Calculated properties

Sc3Mg2Tc (space group Cmmm) by r2SCAN → K_0 63 GPa